{"formula": "SiF4/bixbyite-In2O3(111) (clean surface)", "case": "coverage 0.56 per nm², reacted: split into SiF3 (on O) and F (on In), 1 Si-F bond opened", "xc": "ωB97M-V//r2SCAN+rVV10", "remark": "not checked against measurements; other products may be lower", "reactive adsorption energy from the gas (negative if exothermic) [eV]": -2.00}